Computed values

With DFT-HSE06, we obtain for CuHgSI in Pna21 a calculated minimum vertical gap between the valence and conduction bands of 1.80 eV. Calculations on HfTcH in P4/nmm (no spin) with DFT-r2SCAN yield a ΔE$_{f}$ of -0.41 eV atom⁻¹. With DFT-r2SCAN, we obtain for RbZn$_{2}$(BO$_{3}$)Br$_{2}$ in R32 a V/N of 23.5 Å³ per atom. With r2SCAN+rVV10 with independent particles and HSE06's gap, at long wavelengths, we obtain for LiIn$_{2}$PS$_{2}$ in I-4m2 a Δn(ω→0) in the IPA of 0.016 and a static refractive index in the independent-particle approximation of 2.46. With DFT-r2SCAN, we obtain for YNi$_{2}$Ir$_{3}$ in P6/mmm a calculated energy gap of 0.00 eV. With r2SCAN+rVV10, we obtain for Tl$_{2}$Te$_{2}$Br in Immm an optical transmission window width above the lowest-energy plasmon of 0.00 eV, a hyperbolic bandwidth of 2.17 eV, a chroma √(a*² + b*²) of 44, a CIELAB lightness of 79, an a* value of 1 and a b* of 44. Calculations on HoPd2Ge2 in P4/nmm with DFT-r2SCAN yield a ΔE$_{f}$ of -0.79 eV atom⁻¹. With r2SCAN+rVV10, at 0 K, by one route, we obtain for γ-AlO(OH) in Cmc2$_{1}$ a P$_{sp}$ of 24.5 μC cm⁻². Calculations on Lu$_{6}$YOs$_{3}$ in P6$_{3}$mc with DFT-r2SCAN yield a ΔE$_{f}$ of -0.26 eV atom⁻¹. Calculations on AgZnInSe$_{3}$ in Cm with r2SCAN+rVV10, averaged at 300 K yield a direction-averaged hole mass of 0.66 m_e. Calculations on MgSe in P6$_{3}$/mmc with a fit to the RPA's screening (on r2SCAN's bands) yield a screening wavenumber of 1.16 Å⁻¹. Calculations on RbCaTaO$_{4}$ in R-3 with DFT-r2SCAN yield a mass per unit volume of 4.34 g cm⁻³, an E$_{compound}$ − E$_{competing}$ phases of 36 meV/atom and an E$_{coh}$ of 6.12 eV atom⁻¹. Calculations on NaAlS2 in Cc with r2SCAN, of the electrons alone, at long wavelengths yield a refractive index anisotropy (Δn) of 0.048 and an index of refraction (n) of 1.976. With DFT-r2SCAN, we obtain for Re$_{2}$SeS$_{3}$ in P-1 a V/N of 20.2 Å³ per atom. With DFT-r2SCAN, we obtain for ZnSeO$_{3}$ in P2$_{1}$/c an ω$_{max}$(Γ) without LO-TO splitting of 838 cm^-1, a position of the strongest Raman peak between 700 and 1400 cm⁻¹ of 828 cm^-1, a differential Raman cross-section per unit volume of the most intense peak between 700 and 1400 cm⁻¹ of 405.9 10⁻⁹ per cm and steradian, a combined scattering efficiency of all Raman peaks from 700 to 1400 cm⁻¹ (longitudinal optical phonons omitted) of 455.0 10⁻⁹ per cm and steradian and a fraction of the full spectrum's integrated Raman intensity due to the strongest line from 700 to 1400 cm⁻¹ of 46 %. Calculations on Cs$_{3}$LiHf$_{4}$S$_{10}$ in Cm with r2SCAN+rVV10 yield a ΔE$_{f}$ of -1.81 eV atom⁻¹.